Calculated properties

TASK run on orthorhombic Sn2ZnO3 (No. 44) finished: theoretical difference between the minimum direct gap and the fundamental gap with the TASK functional = 0.06 eV
r2SCAN run on Cu2MgSiSe4 (Pmn21) finished: mass density = 4.68 g cm⁻³, formation energy ΔEcp relative to the most competing phases = 14 meV per atom, E_coh = 3.68 eV atom⁻¹ [lab value: density = 4.676 g/cm³ (orthorhombic, single crystal, calculated from X-ray cell)]
r2SCAN run on tetragonal Al3Pd4Mg (No. 139) finished: modulus of rigidity (G) = 54 GPa, E = 145 GPa
r2SCAN run on MgAg4 (I4/m) finished: smallest principal value of the phonon-limited resistivity tensor at 300 K = 2.86 μΩ cm, ratio of the largest to the smallest principal resistivity = 1.06, r2SCAN electron-phonon resistivity at 77 K in the Ziman approximation = 0.55 μΩ cm, temperature coefficient of the phonon-limited resistivity at 300 K in r2SCAN = 0.351 % per K, electron transport lifetime τtr at 300 K (Drude model, r2SCAN) = 22.6 fs, ħω_p (r²SCAN) = 8.62 eV
r2SCAN+rVV10 run on monoclinic In3Li2NaSe3S3 (No. 8) finished: V/N = 20.7 Å^3/atom
r2SCAN+U run on Cu3In2GaO6 (P63/mcm) finished: magnetic moment per atom = 0.00 Bohr magnetons per atom
HSE06 run on hexagonal Mo3Ga4BeMg3O16 (No. 186), no spin finished: E_form = -2.22 eV atom⁻¹
r2SCAN+U run on MgTiIrO6 (P42nm) finished: incompressibility = 189 GPa